Simulation summary

r²SCAN predicts that BaSrO2 [Pmmn] (temperature: 300, carriers: holes, doping: 19) has a fraction of hole scattering due to polar phonons in the pure crystal at 300 K of 91 %, an intrinsic hole–polar-phonon scattering rate at 300 K of 190.7 per ps, a hole deformation potential Ξ_h of 3.5 eV, a high-frequency dielectric constant ε_∞ used in the AMSET calculation of 3.7, a static dielectric constant ε_s (AMSET input) of 32.6 and an effective polar phonon energy of 51 meV.
AMSET (r2SCAN's bands fitted to HSE06's, with spin-orbit coupling) predicts that the zinc beryllium sulfide ZnBeS2 [#122] (temperature: 300, bands: hse06, carriers: holes, doping: 19) has a fraction of hole scattering due to polar phonons in the pure crystal at 300 K of 86 %, an intrinsic hole–polar-phonon scattering rate at 300 K of 49.2 per ps, an AMSET-predicted p-type electrical conductivity at a carrier density of 10¹⁹ cm⁻³ and T = 300 K of 42 S/cm and a S (AMSET, p = 10¹⁹ cm⁻³, T = 300 K) of 346 μV/K.